| formula | symmetry | case | method | remark | result |
|---|---|---|---|---|---|
| amorphous InGaZnO4 of low density (5.24 g/cm³) | - | O atom (bonded to 3 In and 1 Zn; 3.31 Å from the defect) at an O vacancy holding two H (charge +2; as one H on metal and a hydroxyl; the missing O was bonded to 1 In, 1 Ga and 1 Zn; nearest metals Ga at 1.6 Å, Zn at 2.0 Å, Zn at 3.0 Å, In at 3.0 Å and In at 3.6 Å) | r²SCAN | not checked against measurements; a learned potential made the glass; without the cell's charged background, about 0.2 eV higher per unit of positive charge; with the core hole its sign may differ | initial-state ΔBE(O 1s) vs. the O mean in the defect-free film 0.32 eV; initial-state oxygen 1s core-electron binding energy minus that of the same atom without the defect 0.33 eV |
| the gas-phase dissociation Se(OH)(OMe) → Se(OMe) + OH | - | - | ωB97M-V//ωB97X-D3(BJ) | not checked against measurements | ΔE_diss(0 K) 2.84 eV |
| conversion of adsorbed CH2 and adsorbed oxygen into adsorbed CH and adsorbed OH on W(110) | - | - | rev-vdW-DF2 | not checked against measurements | reaction energy at infinite separation of the adsorbed species 0.40 eV |
| reaction Ru(chd)(CO)3* → Ru(chd)(CO)2* + CO* on Ru(0001) precovered with 7.5 O per nm² | - | 1.59 nm² cell, chd: 1,3-cyclohexadiene | rev-vdW-DF2 | - | Ru-O separation at the saddle point for the dissociating bond 2.89 Å; ν‡ (magnitude of the imaginary frequency, fixed slab) 75 1/cm; net Bader charge on the adsorbate in the activated complex -0.80 e; zero-point energy correction to the forward activation energy -0.02 eV |
| InCp adsorbed on hydroxylated α-Al2O3(0001), with 15.3 bridging OH per nm² | - | adsorbed as the whole molecule, 0.73 per square nanometre | HSE06-D3//r2SCAN+rVV10 | not checked against measurements | adsorption energy (negative if bound) -0.68 eV |
| the reaction MoF5(g) + 5/4 N2H4(g) → Mo(s) + 5/4 N2(g) + 5 HF(g) | - | - | r2SCAN+rVV10//rev-vdW-DF2 | this method missed its lab check, putting depositions too far uphill | ΔE_el for the reaction 0.78 eV; Gibbs free energy change at 200 °C for gaseous reactants and products each at 1 bar -1.94 eV; Gibbs free energy change at 300 °C for gaseous reactants and products each at 1 bar -2.45 eV; Gibbs free energy change at 400 °C for gaseous reactants and products each at 1 bar -2.96 eV |
| TiSi2 | Fddd | V_Si–Cl complex, Cl coordinated by 5 Ti and 9 Si | r²SCAN | - | ħω_min of the three Cl normal modes (frozen host) 28 meV; Cl vibrational energy ħω (middle of three modes, frozen host lattice) 29 meV; highest Cl vibrational frequency ħω in the rigid-lattice approximation 31 meV |
| Si(OEt)4 adsorbed on Si(111), with one CH3 on each top Si atom | - | coverage 0.87 per nm², intact | RPBE-D3//r2SCAN+rVV10 | not checked against measurements | adsorption energy (negative if bound) -0.58 eV |
| TiN(001)/a-Al2O3/TiN(001) MIM structure | - | O atom (bonded to 3 Al at 1.80 to 2.02 Å and 1 Ti at 2.10 Å; 2.0 Å into the amorphous Al2O3 from the electrode's outer plane) in a stack | LAK ΔSCF on r2SCAN geometries | atoms' shifts narrowly missed their lab check; one small model of the interface; the stack has a lower, rebuilt form; the oxide's binding energies are probably too high | O 1s BE (vs. E_F, calibrated to one measured line) 531.91 eV |
| α-cristobalite SiO2(101) with 4.9 single silanols per nm² | - | C atom (in C8H20MoN3; bonded to 3 H and C; one of 6 alike) of the adsorbed product of the step O-Mo(NtBu)2(NMe2)* + NH3 → O-Mo(NtBu)2(NH2)* + HNMe2 (earlier: Mo(NtBu)2(NMe2)2 binds at O-H and loses NMe2 as HNMe2), coverage 0.61 per nm² | HSE06 ΔSCF on r2SCAN+rVV10 geometries | not checked against measurements; the product may have lower forms | core-level C 1s binding-energy shift (relative to C bonded to 3 H and C in gaseous Mo(NtBu)2(NMe2)2) 0.31 eV |
| suspended 12-cation-layer-thick TiO2 membrane cut parallel to the (110) plane of anatase (I41/amd) | - | surface loading of 1 H2O for every 25 Å² of each face | one-shot HSE06 on r2SCAN+rVV10 orbitals and geometries | not checked against measurements; sensitive to the arrangement of H; one-shot gaps come out too wide in this compound; the k-mesh can miss a band edge | mean electron affinity χ of the two faces, referenced to the bulk conduction band minimum 4.50 eV |
| amorphous oxide with a metal composition of In:Ga:Zn = 2:3:1 | - | O atom (bonded to 2 In and 2 Ga; 3.67 Å from the defect) at interstitial H (charge -1; as a hydroxyl; nearest metals Ga at 2.5 Å, In at 2.5 Å, Ga at 2.6 Å, Ga at 3.0 Å and Ga at 3.0 Å) | r²SCAN | not checked against measurements; a learned potential made the glass; it may ionize in a larger cell; metals trap two of the electrons, and in HSE06 such forms are almost never as stable as charge +1; without the cell's charged background, about 0.2 eV higher per unit of positive charge; with the core hole its sign may differ | initial-state ΔBE(O 1s) vs. the O mean in the defect-free film 1.01 eV; initial-state oxygen 1s core-electron binding energy minus that of the same atom without the defect -0.21 eV |
| Hf(NH)F* on Hf/N-terminated HfN(100) | - | - | rev-vdW-DF2 | - | smallest bond length between Hf of the adsorbate and N of the surface 2.05 Å; minimum Hf-Hf bond length between adsorbate and surface 3.06 Å; smallest bond length between F of the adsorbate and Hf of the surface 2.22 Å; smallest bond length between N of the adsorbate and Hf of the surface 2.16 Å; r(Hf–F) within the adsorbate 2.12 Å; r(Hf–N) within the adsorbate 1.98 Å |
| monoclinic HfO2 | P21/c | interstitial Au, net spin 1 μB at charge 0 and 0 μB at charge -1 | r²SCAN | one charge is never the lowest (negative U); one vibration describes it poorly; such barriers missed their lab check, and real ones can be far lower | classical electron-capture energy barrier from the crossing of the configuration-coordinate curves, initial charge 0 0.33 eV; Marcus barrier for conduction-band electron capture by the 0 charge state 0.06 eV |
| Sr and Ge co-doped wurtzite GaN (25% and 25% of cation sites, respectively) | - | unstressed, disorder represented by a single Ga24Sr12Ge12N48 quasirandom cell | r2SCAN+rVV10 | not checked against measurements; the gap is narrow, which makes responses unsure | ε_11^S (static, ⊥ c) 12.69; static dielectric constant parallel to c at constant strain, ε_∥^S 13.87 |
| interstitial hydrogen in amorphous indium gallium oxide (In:Ga = 2:1) | - | site-averaged | HSE06 (relaxed in HSE06) + transition-state theory with r2SCAN prefactors | a learned potential made the glass; not checked against measurements; only 10 of 32 sites gave a value; in r2SCAN it would probably ionise first at some sites; a larger cell would probably lower r2SCAN's barrier at most sites | log10 hopping rate [s⁻¹], metal-bound H to OH, lowest-E_a hop, charge state -1, 100 °C -2.4; log10 hopping rate [s⁻¹], metal-bound H to OH, lowest-E_a hop, charge state -1, 250 °C 2.1; log10 hopping rate [s⁻¹], metal-bound H to OH, lowest-E_a hop, charge state -1, 400 °C 4.7 |